DFT results

pristine tungsten (110) substrate, surface W atom (bonded to 10 W, and to C of the adsorbate; level with the adsorbate-free surface's top heavy atom) beside intact adsorbed 1,2,4-triazole, surface coverage 0.88 nm⁻² by r2SCAN ΔSCF on r2SCAN+rVV10 geometries (remark: its lab check passed, but had no case like this) -> W 4f7/2 binding energy (referenced to the Fermi level, calibrated to one measured line) 31.17 eV, tungsten 4f7/2 core-electron binding energy shift (ΔCEBE) from the same level in the substrate -0.22 eV, W 4f7/2 CLS in the initial-state approximation, relative to the substrate peak -0.08 eV, final-state term of ΔE_B(W 4f7/2) relative to the substrate peak -0.14 eV